Simulation summary

Compound  Case  Theory  Remark  Activation barrier (from the adsorbed state) [eV]  Transition-state energy (relative to the separated reactants) [eV]  Reverse barrier (from the adsorbed products) [eV]
α-cristobalite SiO2(101) surface with 4.9 Si-H groups per nm²  etch step (*O)3SiH + HF(g) + H2O(g) → (*O)2SiHF + *OH + H2O(g) (HF breaking the Si-O back bond, with H2O as the proton's relay), in-plane cell area of 1.63 nm²  RPBE//r2SCAN+rVV10  r2SCAN+rVV10 missed its lab check on barriers  1.15  0.90  0.53